First-principles data

Within r²SCAN+rVV10, the silver bismuth sulfide Ag₃Bi₈S₁₃ in C2/m is found to have an energy of formation of -0.36 eV/atom.

Within DFT-r2SCAN, USiSe in I4/mmm (remark: metallic, and in good metals electrons carry most of the heat) is found to have a bulk over shear modulus of 1.50, a longitudinal sound speed of 4.28 km/s, a transverse sound speed of 2.54 km/s, a mean sound speed of 2.82 km/s, a Debye temperature of 300 K and a minimum lattice thermal conductivity of 0.67 W/(m K).

the terbium copper iron oxide TbCu₃Fe₄O₁₂ in Im-3 was studied in r²SCAN+U, where its bulk over shear modulus equals 2.06, its longitudinal sound speed equals 7.41 km/s, its transverse sound speed equals 4.03 km/s, its mean sound speed equals 4.49 km/s, its Debye temperature equals 621 K and its minimum lattice thermal conductivity equals 1.9 W/(m K).

Within DFT-r2SCAN, the thorium osmium platinum silicide Th₂OsPt₃Si₄ in P-4m2 is found to have a mean interband ε2 from 800 to 2500 nm of 16.